Calculated properties

Formula  Symmetry  System  Method  Remark  Result
reaction Co(EtCp)2(g) + 2 SiH3CH3(g) → CoSi2(s) + 2 cyclo[C(CHCH3)CHCHCHCH](g) + 2/7 cyclo[C(CCH2)CHCHCHCH](g) + 43/7 H2(g)  -  -  ωB97M-V with measured sublimation enthalpies and rev-vdW-DF2's formation energy of the solid  this method missed its lab check  ΔH_rxn(298 K) 2.26 eV
clean iridium (111) surface  -  ordered monolayer of the thiol C11H25NS (R-SH → RS* + ½ H2, R = 11-aminoundecyl)  BEEF-vdW on rev-vdW-DF2 geometries  this kind of calculation missed its lab check  molecular areal density of lowest energy per molecule (candidates 3.93, 4.49 and 5.24) 5.24 molecules/nm²
a-HfO2 dosed with 7.5 HBr per nm², starting from the bare surface  -  recoil ejection of Br from the surface, kick along the outward normal to the Br atom, which has no covalent bonds to the surface and lies 2.23 Å below the highest atom, 1.19 nm² cell at 0 K, one trajectory after a recoil of 5.44 eV  r2SCAN molecular dynamics  a learned potential made the glass  Br kinetic energy perpendicular to the surface at 119.8 fs 2.22 eV; Br kinetic energy perpendicular to the surface at 142.3 fs 2.00 eV; Br kinetic energy perpendicular to the surface at 164.8 fs 1.84 eV
alpha-quartz SiO2  P3221, No. 154  defect pair of zirconium at the silicon position and an interstitial hydrogen atom, N↑ − N↓ equivalent to 1 μB at q = 0 and 0 μB at q = -1, higher-lying local minimum at q = -1  DD-r2SCAN  one charge is never the lowest (negative U); such values missed their lab check  Franck–Condon shift d_FC in charge state 0, from the geometry of charge state -1 3.33 eV; Franck–Condon shift d_FC in charge state -1, from the geometry of charge state 0 3.03 eV